Simulation summary

Formula; System; Theory; Remark; Result
clean (0001)-oriented α-Al2O3 surface; "surface Al atom (bonded to 3 O, and to C of the adsorbate; 0.5 Å above the adsorbate-free surface's top heavy atom) beside reacted ZnEt2 (split into C2H5Zn (on O) and C2H5 (on Al)), surface coverage 0.73 nm⁻²"; PBEsol ΔSCF on r2SCAN+rVV10 geometries; "its lab check passed, but had no case like this; other products may be lower"; ΔBE(Al 2p3/2) vs. the substrate peak -1.26 eV
hydroxylated monoclinic HfO2(001) surface (7.6 bridging OH/nm²); "C atom (in C2H3O2; bonded to 2 O and C) of reacted acetic acid (split into C2H3O2 (on Hf) and H (on O)), surface coverage 0.95 nm⁻²"; PBEsol ΔSCF on r2SCAN+rVV10 geometries; "its lab check passed, but had no case like this; other products may be lower; less sure, as electrons probably drifted into a level that the hole pulls down"; C 1s BE (vs. E_vac of the adsorbate-free surface, one-point calibration to experiment) 293.47 eV
Si; complex formed by substitutional As and a F interstitial defect, charge +1, spin 1/2, about Cs symmetry, nucleus: F with 2 Si at 1.73 to 1.84 Å, part of the defect, 1.84 Å from the atom with the most spin; r2SCAN on HSE06 geometries; "this charge is never the stable one; probably depends on the cell's size"; Voronoi spin population of the atom 0.022 electrons
Ir(111), with a quarter layer of O in fcc hollows (2×2); "C atom (bonded to 3 H and C; one of 3 alike) of intact adsorbed AlEt3, coverage 0.98 per nm²"; r2SCAN+rVV10; at best metastable, as a reacted form is lower; "length of the shortest carbon–hydrogen bond 1.09 Å; maximum bond distance r_max(C–H) 1.15 Å; interatomic distance between bonded C atoms 1.51 Å; height along the surface normal, measured from the adsorbate-free slab's topmost heavy atom 1.8 Å"
Mg1 O1; Se dopant on an O site; DFT-HSE06; -; "Se–O nearest-neighbour bond length for charge +4 1.76 Å; displacement of Se from the lattice site in charge state +4 1.53 Å; Se–Mg nearest-neighbour bond length for charge +1 2.35 Å; displacement of Se from the lattice site in charge state +1 0.00 Å"
amorphous InGaZnO4 quenched at 270 K/ps; "O atom (bonded to 3 In and 1 Zn; 3.43 Å from the defect) at an O vacancy (charge +2; the missing O was bonded to 1 In and 3 Zn; nearest metals Zn at 1.9 Å, Zn at 2.1 Å, In at 2.6 Å, Zn at 2.9 Å and Ga at 3.3 Å)"; LAK on r2SCAN geometries; "such values missed their lab check; a learned potential made the glass; includes a lasting rearrangement of the glass"; ¹⁷O quadrupolar coupling constant C_Q 2.93 MHz
EtI adsorbed on α-cristobalite SiO2(101) with 4.9 single silanols per nm²; 0.61 intact molecules per nm²; r2SCAN+rVV10; -; "length of the shortest O-H···I H-bond, measured from the surface H atom to the acceptor 2.59 Å; largest change in I-C bond length on adsorption 0.015 Å; largest change in C-H bond length on adsorption 0.004 Å; largest change in C–C bond distance upon adsorption -0.002 Å"
the reaction AlBr* → Al* + Br* on Mo(321); -; rev-vdW-DF2; -; "transition-state Al–Br bond length for the bond being broken 3.20 Å; imaginary frequency of the transition state (magnitude, rigid slab) 28 cm^-1; Bader charge on the adsorbate in the transition state (net) 0.02 e; ZPE correction to Ea,fwd 0.00 eV"